Calculated properties

- PTaBr<sub>8</sub> (P2/m, No. 10): DFT-LDA (remark: doubtful: the gap is so narrow that the bands may be inverted) harmonic average of the effective mass of holes over crystal directions 1.146 m0